amorphous InGaZnO₄ quenched at 3 K/ps, In atom (neighbours O at 2.11, 2.12, 2.18 and 2.47 Å; H at 1.76 Å; nearest metal Zn at 3.30 Å; 1.76 Å from the defect) at an O vacancy holding two H (charge 0; as two H on metals; the missing O was bonded to 1 In, 1 Ga and 2 Zn; nearest metals Ga at 1.9 Å, Zn at 2.2 Å, In at 2.4 Å, Zn at 2.5 Å and Ga at 3.5 Å); DFT-r2SCAN (remark: such values missed their lab check, which had only other elements; a learned potential made the glass); QCC C_Q for In-115 401 MHz; quadrupolar asymmetry parameter η_Q 0.25
amorphous phase of In-Ga-Zn-O with 3:1:2 cation stoichiometry, In atom (neighbours O at 2.07, 2.08, 2.13, 2.20, 2.30 and 2.57 Å; nearest metal Ga at 3.34 Å; 2.49 Å from the defect) at interstitial H (charge +1; as a hydroxyl; nearest metals Zn at 2.4 Å, In at 2.5 Å, In at 2.7 Å, Ga at 3.0 Å and In at 3.0 Å); LAK on r²SCAN geometries (remark: such values missed their lab check, which had only other elements; a learned potential made the glass); QCC C_Q for In-115 -282 MHz; quadrupolar asymmetry parameter η_Q 0.84